Q: What does BEEF-vdW on rescaled rev-vdW-DF2 geometries give for interstitial nitrogen just below the Si/Ti-terminated (210) surface of TiSi (axes b < c < a, the most weakly bound atom of an adsorbed layer of 10.3 N atoms/nm² (10 per cell), with the others left on the surface, most stable site 2.15 to 4.3 Å deep) (remark: the same calculation in rev-vdW-DF2 missed its lab check on pure metals; the layer reconstructs the surface, and other reconstructions may be lower; reference state: metastable, as a structure with one of the layer's atoms under the surface lies lower)?
A: The energy relative to N on the surface is 0.76 eV.

Q: What does r2SCAN+rVV10 on rescaled rev-vdW-DF2 geometries give for N at a subsurface interstitial site of Sc-terminated ScSi(010) (b > a > c, N at 1.7 atoms nm⁻², most stable shallow subsurface site (≤ 2.15 Å)) (remark: the same calculation in rev-vdW-DF2 missed its lab check on pure metals; reference state: run without spin, though it may be magnetic)?
A: The energy relative to N on the surface is 0.35 eV.

Q: What does r2SCAN+rVV10 on rescaled rev-vdW-DF2 geometries give for interstitial nitrogen just below the Si/Ti-terminated (0001) surface of Ti₅Si₃ (10.4 N/nm² adlayer (5 per cell), weakest-bound atom placed in its most stable position 2.15 to 4.3 Å beneath the surface, all others adsorbed) (remark: the same calculation in rev-vdW-DF2 missed its lab check on pure metals; the slab may have a lower magnetic state; metastable, as a structure with one of the layer's atoms under the surface lies lower; reference state: metastable, as a structure with one of the layer's atoms under the surface lies lower)?
A: The energy relative to N on the surface is -3.37 eV.

Task: estimate the BEEF-vdW on rescaled rev-vdW-DF2 geometries result for subsurface N (interstitial) at stepped Ir(211) (9.6 N/nm² adlayer (7 per cell), weakest-bound atom placed in its most stable position 2.15 to 4.3 Å beneath the surface, all others adsorbed) (remark: the same calculation in rev-vdW-DF2 missed its lab check on pure metals; reference state: metastable, as a structure with two adatoms bonded lies lower).
Answer: energy relative to N on the surface 1.44 eV